hydroxylated anatase TiO2(001), with 4.7 terminal OH per nm², surface Ti atom (bonded to 5 O, and to N of the adsorbate; 1.5 Å below the adsorbate-free surface's top heavy atom) beside intact adsorbed imidazole, coverage 0.78 per nm²; HSE06 ΔSCF on r²SCAN+rVV10 geometries (remark: the real surface's full reconstruction is left out; less sure for a transition metal in a compound); core-level Ti 2p3/2 binding-energy shift (relative to the substrate's own line) -0.07 eV
pristine C54 TiSi$_{2}$(001), surface Ti atom (bonded to 8 Si, and to Cl of the adsorbate; 0.1 Å above the adsorbate-free surface's top heavy atom; one of 3 alike) beside reacted GaCl3 (split into Ga (on Si) and 3 × Cl (on Ti)), coverage 0.64 × 10¹⁴ cm⁻²; RPBE ΔSCF on r²SCAN+rVV10 geometries (remark: its lab check passed, but had no case like this; the thin slab distorts; the surface is metastable, as it has a lower form; other products may be lower); core-level Ti 2p3/2 binding-energy shift (relative to the substrate's own line) 0.79 eV
clean (100) surface of TiN, surface Ti atom (bonded to 5 N, and to N of the adsorbate; level with the adsorbate-free surface's top heavy atom; one of 3 alike) beside the adsorbed product of the step W(NtBu)2(NMe2)2 → W(NtBu)2(NMe2)* + NMe2*, coverage 0.86 × 10¹⁴ cm⁻²; PBEsol ΔSCF on r²SCAN+rVV10 geometries (remark: its lab check passed, but had no case like this; the product may have lower forms); core-level Ti 2p3/2 binding-energy shift (relative to the substrate's own line) 0.17 eV
OH-terminated amorphous SiO$_{2}$ (4.1 OH nm⁻²), Ti atom (in Br2Ti; bonded to 2 Br, and to 2 O of the surface) of the adsorbed product of the step O-H* + O-TiBr3* → (O)2TiBr2* + HBr (earlier: TiBr4 binds at O-H and loses Br as HBr), coverage 0.69 × 10¹⁴ cm⁻²; r²SCAN ΔSCF on r²SCAN+rVV10 geometries (remark: not checked against measurements; one small patch, and a learned potential made the glass; the surface is metastable, as it has a lower form; the product may have lower forms; less sure for a transition metal in a compound); core-level Ti 2p3/2 binding-energy shift (relative to Ti bonded to 4 Br in gaseous TiBr4) -0.40 eV; initial-state part of the Ti 2p3/2 shift (relative to Ti bonded to 4 Br in gaseous TiBr4) -0.18 eV; final-state (screening) part of the Ti 2p3/2 shift (relative to Ti bonded to 4 Br in gaseous TiBr4) -0.22 eV